First-principles data

We ran HSE06 ΔSCF on r²SCAN geometries on an O atom (neighbours Ga at 1.82 Å (which has 4 O), Ga at 1.89 Å (4 O), In at 2.18 Å (6 O); 2.99 Å from the defect) at an O vacancy holding one H (charge +1; as H on metal; the missing O was bonded to 1 Ga and 2 Zn; nearest metals Ga at 1.7 Å, Zn at 2.0 Å, Ga at 3.0 Å, Zn at 3.1 Å and Ga at 3.7 Å) in amorphous InGaZnO4 of low density (5.53 g/cm³) (remark: not checked against measurements; a learned potential made the glass; without the cell's charged background, about 0.2 eV higher per unit of positive charge) and found that its O 1s core-level binding energy shift relative to the O average in the defect-free film is 0.39 eV.